PBEsol on HSE06 geometries gives the Sn-Fe pair (SnGa–FeGa) in wurtzite gallium nitride (space group P6₃mc) (q = 0, S = 2, approx. Cs point group) a spin population summed over all Fe atoms of 3.42 electrons, a spin population summed over all Ga atoms of 0.11 electrons, a spin population summed over all N atoms of 0.47 electrons and a spin population summed over all Sn atoms of 0.00 electrons.